Formula & Space group & Case & experimental value & Theory & Remark & Result \\
\hline
BeOsPb & I4mm & - & - & DFT (PBEsol) & - & lowest Γ-point phonon frequency excluding acoustic modes (imaginary reported as negative) 68.87 cm-1 \\
Au4SnSb & C2/m & - & - & HSE06 hybrid DFT & - & density of electronic states g(E) within roughly 0.2 eV on either side of the Fermi level 0.333 states/eV per atom \\
CdI2-type hafnium disulfide & - & -3% uniaxial strain along [11-20] & unstrained HfS2 (P-3m1): band gap = 1.96 eV & DFT-LDA & - & theoretical band-gap energy 0.65 eV \\
sodium zinc arsenate & I$\bar{4}$, tetragonal & - & - & r2SCAN meta-GGA & - & CBM effective mass 0.45 mₑ \\
RuPSe & P2$_1$/c, monoclinic & at 3 GPa & - & r2SCAN meta-GGA & without LO-TO splitting & maximum zone-center phonon frequency (no LO-TO splitting) 393 cm-1 \\
In$_3$GaP$_3$As & Cm, monoclinic & - & - & MS-PBEl & doubtful: it includes the strain energy of another functional's geometry & enthalpy of formation -0.24 eV atom⁻¹ \\
Ta$_{10}$PdPt & C2/m, monoclinic & - & - & DFT (PBEsol) & doubtful: the cell and its end members may not have kept one structure & formation energy referenced to the Cmmm phases of Ta$_5$Pd and Ta$_5$Pt -1.530 meV atom⁻¹ \\
Hg$_2$SiGePAs$_3$ & P1, triclinic & - & - & PET-OMat-S (machine-learned potential) & - & lowest Γ-point phonon frequency excluding acoustic modes (imaginary reported as negative) 27.69 cm-1 \\
ScZr3Sn2 & P-4m2 & - & - & HSE03 & - & theoretical band-gap energy 0.00 eV \\
pyrite-type magnesium peroxide & - & -1.5% biaxial strain in the (001) plane & - & LAK & - & energy difference ΔE with respect to the unstrained lattice 4.873 meV atom⁻¹; average in-plane stress (tensile positive) -5.018 GPa \\
scandium(III) selenide & Pnma, orthorhombic & - & - & SevenNet-0 (machine-learned potential) & - & atomic volume 21.4 Å³ per atom \\
CrB-type niobium monoboride & - & +1.5% biaxial strain in the (010) plane & - & OFR2 & - & density of electronic states g(E) within roughly 0.2 eV on either side of the Fermi level 0.230 states/eV per atom; average v$_F$ 5.761 10⁵ m/s; energy difference ΔE with respect to the unstrained lattice 9.423 meV atom⁻¹; average in-plane stress (tensile positive) 8.942 GPa \\